- wurtzite zinc monoxide (#186), Au_Zn, charge -1, Au relaxed off the site, no free-carrier scattering, averaged over directions: HSE06 (partly with r2SCAN force constants) + T-matrix and Boltzmann transport (remark: the same calculation in r2SCAN missed its lab check on dopants that give free carriers; the defect's scattering is probably a little low) defect density threshold for 10% suppression of κph at T = 300 K 4e+18 cm⁻³, defect density threshold for 50% suppression of κph at T = 300 K 8.6e+19 cm⁻³